Within DFT-r2SCAN, Zr7PtB8N2 (P-6m2) (rich: N) is found to have a γ (most stable face and termination, N-rich limit) of 1.86 J/m2 and an electron work function for the energetically most favorable surface orientation and termination in the nitrogen-rich limit of 3.93 eV.